Relaxed structures from a DFT study of the reaction O-Cu(acac)* + H2O → O-Cu(OH)* + Hacac (co-reactant's ligand exchange; following O-H* + Cu(acac)2 → O-Cu(acac)* + Hacac; the grafted Cu is bonded to one O of the surface) on α-cristobalite SiO2(101) with 4.9 single silanols per nm²

They can include metastable forms and reference structures, such as a clean host or a free molecule. Learned potentials proposed many of the starting structures, and made any amorphous part.

A slab (CuH16O65Si32, net moment 1 μB), relaxed in r2SCAN+rVV10 with the first 40 atoms held:
114
Lattice="12.8567 0 0 -2.0524 12.6918 0 0 0 25" pbc="T T F"
H 7.08 2.814 6
H 3.353 5.987 6
H -0.375 9.16 6
H 8.755 12.333 6
H 1.73 0.184 6.474
H 10.859 3.357 6.474
H 7.132 6.53 6.474
H 3.405 9.703 6.474
O 5.86 1.102 7.332
O 2.133 4.275 7.332
O 11.262 7.448 7.332
O 7.535 10.621 7.332
Si 6.589 2.542 7.355
Si 2.862 5.715 7.355
Si -0.866 8.888 7.355
Si 8.264 12.061 7.355
Si 2.254 0.294 7.843
O 9.266 0.518 7.774
Si 11.383 3.467 7.843
O 5.539 3.691 7.774
Si 7.656 6.64 7.843
O 1.812 6.864 7.774
Si 3.929 9.813 7.843
O 10.942 10.037 7.774
O 0 2.816 7.898
O 9.129 5.989 7.898
O 5.402 9.162 7.898
O 1.675 12.335 7.898
Si 5.232 0.017 8.345
O 2.383 1.84 8.29
Si 1.505 3.19 8.345
O 11.512 5.013 8.29
Si 10.634 6.363 8.345
O 7.785 8.186 8.29
Si 6.907 9.536 8.345
O 4.058 11.358 8.29
O 7.806 2.577 8.414
O 4.078 5.75 8.414
O 0.351 8.923 8.414
O 9.48 12.096 8.414
Si 9.107 1.719 8.853
O 10.407 2.675 8.865
Si 5.379 4.895 8.852
O 6.68 5.851 8.861
Si 1.649 8.062 8.851
O 2.951 9.021 8.863
Si 10.779 11.236 8.854
O -0.775 12.193 8.864
O 5.22 0.656 9.828
O 1.528 3.821 9.829
O 10.659 7.012 9.819
O 6.922 10.197 9.818
O 1.46 7.445 10.329
O 10.577 10.654 10.346
O 8.923 1.146 10.357
O 5.211 4.337 10.358
O 9.217 5.345 11.237
O 5.46 8.532 11.211
Si 4.541 0.455 11.276
O 0.08 2.168 11.264
Si 0.864 3.587 11.278
Si 9.995 6.767 11.262
Si 6.264 9.933 11.26
O 1.716 11.735 11.325
O 3.578 1.691 11.641
O -0.158 4.798 11.599
O 8.968 7.967 11.597
O 5.239 11.135 11.632
Si 9.421 1.366 11.884
Si 5.687 4.571 11.89
Si 1.942 7.693 11.857
Si 11.081 10.847 11.878
O 10.881 0.745 12.142
O 3.415 7.076 12.109
O -0.317 10.21 12.093
O 7.152 3.947 12.152
O 2.075 9.263 12.16
O -1.655 12.415 12.246
O 9.521 2.927 12.263
O 5.82 6.141 12.257
O 5.757 0.488 12.368
Si 12.437 1.105 12.388
O 2.008 3.62 12.417
Si 8.702 4.314 12.382
O 11.154 6.791 12.388
Si 4.947 7.494 12.356
O 7.421 9.953 12.386
Si 1.22 10.618 12.422
Si -0.378 5.929 12.74
Si 8.745 9.089 12.746
Si 5.024 12.316 12.698
O 8.358 0.581 12.839
Si 3.36 2.813 12.807
O 4.625 3.824 12.843
O 0.895 6.921 12.823
O 10.014 10.083 12.831
O 8.944 4.992 13.844
O 5.149 8.221 13.806
O -0.2 1.755 13.863
O 1.454 11.129 13.909
H 0.685 1.67 14.242
O 3.094 2.154 14.25
H 9.855 4.962 14.169
O -0.739 5.224 14.164
H 6.043 8.165 14.172
O 8.382 8.372 14.161
O 4.61 11.643 14.172
H 8.77 7.509 14.338
H 4.78 10.694 14.272
H -0.275 4.413 14.394
Cu 2.663 12.23 14.641
H 3.864 1.898 14.829
O 5.024 1.015 15.612
H 5.929 1.309 15.735

A slab (CuH16O65Si32, net moment 1 μB), relaxed in r2SCAN+rVV10 with the first 40 atoms held:
114
Lattice="12.8567 0 0 -2.0524 12.6918 0 0 0 25" pbc="T T F"
H 7.08 2.814 6
H 3.353 5.987 6
H -0.375 9.16 6
H 8.755 12.333 6
H 1.73 0.184 6.474
H 10.859 3.357 6.474
H 7.132 6.53 6.474
H 3.405 9.703 6.474
O 5.86 1.102 7.332
O 2.133 4.275 7.332
O 11.262 7.448 7.332
O 7.535 10.621 7.332
Si 6.589 2.542 7.355
Si 2.862 5.715 7.355
Si -0.866 8.888 7.355
Si 8.264 12.061 7.355
Si 2.254 0.294 7.843
O 9.266 0.518 7.774
Si 11.383 3.467 7.843
O 5.539 3.691 7.774
Si 7.656 6.64 7.843
O 1.812 6.864 7.774
Si 3.929 9.813 7.843
O 10.942 10.037 7.774
O 0 2.816 7.898
O 9.129 5.989 7.898
O 5.402 9.162 7.898
O 1.675 12.335 7.898
Si 5.232 0.017 8.345
O 2.383 1.84 8.29
Si 1.505 3.19 8.345
O 11.512 5.013 8.29
Si 10.634 6.363 8.345
O 7.785 8.186 8.29
Si 6.907 9.536 8.345
O 4.058 11.358 8.29
O 7.806 2.577 8.414
O 4.078 5.75 8.414
O 0.351 8.923 8.414
O 9.48 12.096 8.414
Si 9.107 1.721 8.848
O 10.408 2.676 8.864
Si 5.375 4.889 8.852
O 6.678 5.845 8.864
Si 1.652 8.065 8.855
O 2.952 9.024 8.863
Si 10.78 11.238 8.852
O -0.774 12.193 8.863
O 5.273 0.665 9.819
O 1.537 3.841 9.82
O 10.63 7.003 9.828
O 6.904 10.164 9.832
O 8.933 1.139 10.347
O 5.164 4.281 10.333
O 1.478 7.502 10.36
O 10.584 10.674 10.352
Si 4.573 0.416 11.242
O 0.075 2.198 11.234
O 1.752 11.688 11.207
Si 0.869 3.61 11.264
O 9.169 5.4 11.301
Si 9.978 6.803 11.291
O 5.471 8.529 11.327
Si 6.274 9.928 11.295
O 3.556 1.618 11.57
O -0.135 4.825 11.6
O 8.992 8.035 11.632
O 5.256 11.153 11.635
Si 9.436 1.397 11.864
Si 5.661 4.49 11.861
Si 1.954 7.709 11.896
Si 11.083 10.896 11.877
O 10.89 0.765 12.138
O 7.13 3.856 12.067
O -0.308 10.261 12.096
O 9.543 2.962 12.211
O 5.787 6.056 12.202
O 3.416 7.092 12.164
O -1.629 12.467 12.231
O 2.072 9.282 12.275
O 5.738 0.439 12.379
Si 12.44 1.146 12.369
O 2.028 3.608 12.395
Si 8.649 4.304 12.38
O 11.163 6.801 12.39
Si 4.978 7.432 12.433
O 7.444 10 12.401
Si 1.226 10.669 12.368
Si 3.34 2.726 12.737
Si 5.05 12.347 12.692
O 8.369 0.626 12.825
O 4.619 3.709 12.829
Si -0.377 5.941 12.755
O 0.889 6.947 12.845
Si 8.774 9.151 12.797
O 10.041 10.154 12.857
O -0.192 1.819 13.836
O 1.522 11.361 13.801
O 8.74 4.885 13.885
O 5.355 7.944 13.908
O 3.005 1.956 14.134
H 3.29 1.035 14.203
H 0.715 1.79 14.172
O -0.691 5.218 14.175
H 9.598 5.168 14.22
O 4.726 11.692 14.197
H -0.412 4.303 14.286
O 8.584 8.495 14.258
H 7.729 8.077 14.419
H 4.789 8.511 14.501
Cu 3.022 10.716 14.566
H 5.403 11.182 14.664
O 4.042 9.544 15.499
H 3.58 9.078 16.201

A slab (CuH16O65Si32, net moment 1 μB), relaxed in r2SCAN+rVV10 with the first 40 atoms held:
114
Lattice="12.8567 0 0 -2.0524 12.6918 0 0 0 25" pbc="T T F"
H 7.08 2.814 6
H 3.353 5.987 6
H -0.375 9.16 6
H 8.755 12.333 6
H 1.73 0.184 6.474
H 10.859 3.357 6.474
H 7.132 6.53 6.474
H 3.405 9.703 6.474
O 5.86 1.102 7.332
O 2.133 4.275 7.332
O 11.262 7.448 7.332
O 7.535 10.621 7.332
Si 6.589 2.542 7.355
Si 2.862 5.715 7.355
Si -0.866 8.888 7.355
Si 8.264 12.061 7.355
Si 2.254 0.294 7.843
O 9.266 0.518 7.774
Si 11.383 3.467 7.843
O 5.539 3.691 7.774
Si 7.656 6.64 7.843
O 1.812 6.864 7.774
Si 3.929 9.813 7.843
O 10.942 10.037 7.774
O 0 2.816 7.898
O 9.129 5.989 7.898
O 5.402 9.162 7.898
O 1.675 12.335 7.898
Si 5.232 0.017 8.345
O 2.383 1.84 8.29
Si 1.505 3.19 8.345
O 11.512 5.013 8.29
Si 10.634 6.363 8.345
O 7.785 8.186 8.29
Si 6.907 9.536 8.345
O 4.058 11.358 8.29
O 7.806 2.577 8.414
O 4.078 5.75 8.414
O 0.351 8.923 8.414
O 9.48 12.096 8.414
Si 5.378 4.894 8.849
Si 9.102 1.717 8.852
O 10.408 2.67 8.865
O 6.681 5.847 8.866
Si 1.648 8.065 8.857
O 2.954 9.016 8.864
Si 10.779 11.242 8.851
O -0.77 12.192 8.864
O 5.26 0.655 9.827
O 1.56 3.815 9.83
O 10.649 6.989 9.834
O 6.948 10.157 9.83
O 8.881 1.13 10.34
O 5.182 4.32 10.348
O 1.434 7.511 10.361
O 10.567 10.713 10.361
O 0.133 2.094 11.206
O 1.872 11.579 11.235
Si 4.657 0.326 11.279
Si 0.888 3.521 11.261
O 9.271 5.295 11.285
Si 10.032 6.726 11.302
O 5.514 8.483 11.268
Si 6.318 9.891 11.286
O -0.137 4.708 11.61
O 5.297 11.093 11.63
O 3.585 1.482 11.678
O 9.017 7.921 11.678
Si 9.429 1.297 11.855
Si 5.711 4.502 11.867
Si 1.949 7.647 11.892
Si -1.753 10.864 11.879
O 10.905 0.658 11.98
O 3.432 7.028 12.027
O -0.279 10.226 12.003
O 7.174 3.864 12.055
O 9.555 2.855 12.255
O 5.798 6.049 12.306
O 5.826 0.394 12.389
Si 12.413 1.095 12.356
O 2.066 3.525 12.386
Si 8.714 4.231 12.38
O 11.223 6.727 12.395
Si 4.96 7.427 12.37
O 2.056 9.19 12.37
O 7.481 9.894 12.403
Si 1.251 10.593 12.381
O -1.615 12.416 12.36
Si 3.407 2.702 12.706
O 8.427 0.5 12.847
O 4.672 3.678 12.811
Si -0.342 5.83 12.766
O 0.946 6.806 12.843
Si 8.819 9.072 12.811
O 10.086 10.075 12.846
Si 5.089 12.22 12.775
O 12.534 1.876 13.766
O 1.421 11.338 13.802
O 8.811 4.851 13.872
O 5.183 8.02 13.865
H 5.004 8.951 14.039
O 3.191 1.945 14.183
H -0.512 4.118 14.183
O -0.643 5.077 14.174
H 9.684 5.054 14.226
O 4.83 11.489 14.206
O 8.688 8.458 14.298
Cu 2.573 0.051 14.437
H 0.204 1.438 14.499
H 7.914 7.918 14.485
H 3.904 11.472 14.476
H 2.68 2.406 14.863
O 1.287 0.796 15.493
H 0.885 0.178 16.11
